| Formula | Symmetry | Case | Theory | Remark | ¹⁷O principal hyperfine coupling constant (smallest in magnitude) [MHz] | Principal component of A(¹⁷O) with the second-largest magnitude [MHz] | Oxygen-17 hyperfine interaction tensor eigenvalue farthest from zero [MHz] | Core-polarization contribution to the ¹⁷O isotropic hyperfine coupling constant [MHz] |
|---|---|---|---|---|---|---|---|---|
| HZO (HfZrO₄) | No. 7 | F–Y complex (FO–YZr), polar orthorhombic phase, Hf and Zr in alternate (001) planes, charge +1, spin 1/2, on the O site with 1 Hf and 2 Zr at a mean 2.11 Å, about C1 symmetry, nucleus: O with 2 Hf at 2.09 to 2.13 Å and 1 Zr at 2.19 Å, 2.7 Å from the atom with the most spin | HSE06 hybrid DFT | a lower, rearranged state exists | 0.20 | 0.42 | -22.9 | 6.46 |
| alpha-Al2O3 | R-3c | C on Al's site next to Zr on Al's site, charge -1, spin 1/2, about C1 symmetry, nucleus: O with 1 C at 1.28 Å and 3 Al at 1.90 to 2.23 Å, 1.28 Å from the atom with the most spin | HSE06 hybrid DFT | this charge is never the stable one | 3.05 | 9.24 | -40.8 | 9.82 |